{"formula": "Ca2YAu3", "sg": "Cmmm", "case": "neutral Y-on-Ca antisite, 24-atom cell, from the pure elements", "xc": "hybrid DFT (HSE06)", "remark": "doubtful: it includes the strain energy of another functional's geometry", "formation energy [eV]": -0.43}
{"formula": "MnRhNiGa", "sg": "F-43m", "case": "neutral Rh vacancy defect, 32-site supercell, all Δμ = 0 relative to the elemental phases", "xc": "DFT (r2SCAN)", "formation energy [eV]": 1.26}